Calculated properties

With r²SCAN, we obtain for Lu5As2O10Cl (C2/m, no. 12) a formation energy from the elements of -3.09 eV per atom.
With r²SCAN, we obtain for kingstonite (Rh3S4) (C2/m) a formation energy from the elements of -0.62 eV per atom. Measurements on it find a formation enthalpy of -357.7 kJ/mol (298 K).
With r²SCAN+rVV10, we obtain for Cs2Mo3As3 (P-6m2) a formation energy from the elements of -0.44 eV per atom.
Calculations on Fe5MnTa2B2 (P4/mbm, no. 127) with r²SCAN yield a formation energy from the elements of -0.21 eV per atom.
Calculations on Au5GeSb4 (I4/mmm, no. 139) with r²SCAN yield a formation energy from the elements of 0.03 eV per atom.
Calculations on Pt12Mn3Nb (P4/mmm, no. 123) with r²SCAN yield a formation energy from the elements of -0.58 eV per atom.
Calculations on PtRh4Fe5 (P4/mmm, no. 123) with r²SCAN yield a formation energy from the elements of -0.23 eV per atom.
Calculations on hcp Mg with r²SCAN yield a formation energy from the elements of 0.00 eV per atom.
Calculations on PaLa2NaN4 (Fmm2, no. 42) with r²SCAN yield a formation energy from the elements of -1.44 eV per atom.
With r²SCAN+rVV10, we obtain for C4H16Cl2N8NiS4 (I4, no. 79) a formation energy from the elements of -0.34 eV per atom.
Calculations on C7H5F2NO (P21, no. 4) with r²SCAN+rVV10 yield a formation energy from the elements of -0.41 eV per atom.
With r²SCAN, we obtain for Ag5PtCa6 (Cmmm, no. 65) a formation energy from the elements of -0.40 eV per atom.